Calculated properties

hydroxylated α-cristobalite SiO₂(101) (single silanols, 4.9 OH/nm²), loss peak (mostly the bend of OH bonded to Hf and Si) in the infrared difference spectrum (after less before, reacting groups only, field normal to the surface, 20 cm-1 line width) of the step O-HfI3* + H2O → O-HfI2(OH)* + HI (earlier: HfI4 binds at O-H and loses I as HI), computational cell 1.6 nm² in area; r2SCAN+rVV10 (remark: such values missed their lab check in r2SCAN+rVV10; the product may have lower forms); harmonic wavenumber 1152 cm-1